Calculated properties

Task: estimate the MACE-MPA-0 (machine-learned potential) result for Ti6MoCu (Pmmm).
Answer: energy relative to the ordered I4/mmm structure 7.206 meV per atom

Q: What does r2SCAN give for Au4Sn2BiSb (gold tin bismuth antimonide) (No. 66) (remark: doubtful: it includes the strain energy of another functional's geometry)?
A: The energy relative to the ordered I4/mmm structure is -1.402 meV per atom.

Q: What does HSE06 give for intermetallic Y10CdAg (No. 65) (remark: doubtful: it includes the strain energy of another functional's geometry)?
A: The energy relative to the ordered I4/mmm structure is -0.503 meV per atom.

Q: What does r2SCAN give for InAl3As4 (P2/c) (remark: doubtful: it includes the strain energy of another functional's geometry)?
A: The energy relative to the ordered I4/mmm structure is -19.92 meV per atom.

Q: What does r2SCAN+D3(BJ)+SOC give for intermetallic Mg4Pd3Cu (No. 65) (remark: doubtful: it includes the strain energy of another functional's geometry)?
A: The energy relative to the ordered I4/mmm structure is -0.070 meV per atom.

Q: What does SevenNet-0 (machine-learned potential) give for Sc4BiSe3 (scandium bismuth selenide) (No. 65)?
A: The energy relative to the ordered I4/mmm structure is -50.97 meV per atom.

Q: What does r2SCAN give for intermetallic Pt2Ag (No. 65) (remark: doubtful)?
A: The energy relative to the ordered I4/mmm structure is 17.95 meV per atom.

Q: What does PBEsol+U give for Li3UO4 (Pmmm) (remark: doubtful: it includes the strain energy of another functional's geometry)?
A: The energy relative to the ordered I4/mmm structure is 176.3 meV per atom.

Q: What does r2SCAN give for intermetallic NiAu2 (No. 65) (Amm2 order)?
A: The energy relative to the ordered I4/mmm structure is 43.46 meV per atom.

Task: estimate the LDA result for Pd4Cu3Ga (Pmmm) (remark: doubtful: it includes the strain energy of another functional's geometry).
Answer: energy relative to the ordered I4/mmm structure 15.31 meV per atom

Task: estimate the HSE06 result for Sc2TiN3 (scandium titanium nitride) (No. 63) (remark: doubtful: it includes the strain energy of another functional's geometry).
Answer: energy relative to the ordered I4/mmm structure 1.224 meV per atom